Simulation summary

PBEsol at r²SCAN's lattice gives carbon at the arsenic position in CuAu-I ordered GaInAs2 (In and Ga in alternate (001) planes (the real alloy is mostly random), charge -1, C2v symmetry) a mean bond length d_C–Ga from the defect C to its 2 nearest Ga atoms (64-atom host supercell, 1×1×1 k-mesh) of 2.037 Å.